With r²SCAN+rVV10, we obtain for Cs$_2$CuI$_5$Pd (Pmm2) a magnetization M of 0.0 μB/atom.

With r2SCAN meta-GGA, we obtain for Ca$_3$In$_2$N$_4$ (C2/c) a calculated density of 4.78 g cm⁻³ and a cohesive energy E$_c$ of 3.98 eV per atom.